DFT results

| formula | functional | remark | Mo-N distance in the transition state (breaking bond) [Å] | magnitude of the transition state's imaginary frequency (rigid slab) [cm-1] | net Bader charge on the adsorbate in the transition state [e] | zero-point correction to the forward barrier [eV] |
|---|---|---|---|---|---|---|
| reaction Mo((CH3)3CN)(N(CH3)2)2* → Mo((CH3)3CN)(N(CH3)2)* + N(CH3)2* on Mo(111) | rev-vdW-DF2 | - | 2.67 | 72 | -1.24 | -0.06 |
| reaction Mo(N(CH3)2)4(NH2)* → Mo(N(CH3)2)3(NH2)* + N(CH3)2* on Mo/N-terminated β-Mo2N(001) | rev-vdW-DF2 | - | 3.46 | 97 | -1.11 | -0.01 |
| reaction Mo(N(CH3)2)2* → Mo(N(CH3)2)* + N(CH3)2* on Si-terminated Mo3Si(110) | rev-vdW-DF2 | - | 3.13 | 120 | -0.39 | -0.05 |
| reaction Mo((CH3)3CN)2(N(CH3)2)* → Mo((CH3)3CN)(N(CH3)2)* + (CH3)3CN* on Si-terminated tetragonal MoSi2(112) | rev-vdW-DF2 | a lower path, on which other bonds change too, may exist | 3.22 | 44 | -1.30 | -0.06 |